DFT results

We ran r²SCAN+rVV10 on CsMgInAs2 (C2/m) and found that its DOS-weighted average of E − E<sub>VBM</sub> over occupied As 4s states is -9.89 eV, its arsenic 4p occupation number per atom is 4.3 and its DOS-weighted average of E − E<sub>VBM</sub> over occupied As 4p states is -1.66 eV.

We ran r²SCAN+rVV10 on orthorhombic GaSeI (No. 29) and found that its DOS-weighted average of E − E<sub>VBM</sub> over occupied I 5p states is -1.36 eV.

When K2NaPaTe4 (P2/m) is calculated with r²SCAN+rVV10, the DOS-weighted average of E − E<sub>VBM</sub> over occupied Te 5s states is -9.84 eV, the tellurium 5p occupation number per atom is 4.7 and the DOS-weighted average of E − E<sub>VBM</sub> over occupied Te 5p states is -1.39 eV.

We ran r²SCAN+rVV10 on tetragonal Cs<sub>3</sub>Sn<sub>2</sub>Br<sub>5</sub>Cl<sub>2</sub> (No. 139) and found that its DOS-weighted average of E − E<sub>VBM</sub> over occupied Br 4p states is -3.66 eV, its chlorine 3p occupation number per atom is 5.6 and its DOS-weighted average of E − E<sub>VBM</sub> over occupied Cl 3p states is -3.64 eV.